Task: estimate the ωB97M-V/SMD//B3LYP-D4 result for the intermediate in the aqueous cleavage of the Si-O bond of Si(NH2)(OH)2-OSiH3 (a cluster model of silicon oxynitride) by H2PO4⁻ (3 further explicit waters, etchant at 1 mol/L, associative path; at this point: adduct).
Answer: Si-O Wiberg bond order (bond to the leaving group) 0.65, intrinsic atomic orbital charge on the central Si 1.85 e and intrinsic atomic orbital charge on the leaving O -1.03 e